Crystal, Functional, Remark, Migration energy of the substitutional tellurium–rhodium vacancy complex along [001] [eV], Migration energy of the substitutional tellurium–rhodium vacancy complex along [1-30] [eV], Energy barrier for Te interstitial or interstitialcy migration along [1-30] [eV]
tellurium diffusion along the Σ5 (310)[001] symmetric tilt grain boundary in fcc rhodium, PBEsol, the same calculation in r2SCAN missed its lab check, 1.53, 1.56, 0.73